MnTiS4 [P2/m]; r2SCAN+rVV10; B0: 39 GPa
CCo3CuLa [P6/mmm, hexagonal]; r²SCAN; B0: 153 GPa
AlCa2Ir3 [R-3m, rhombohedral]; r²SCAN; B0: 146 GPa
Rb2(C6HO4Cl2)2(C6H2O4Cl2)·6H2O [P-1, triclinic]; r2SCAN+rVV10; B0: 22 GPa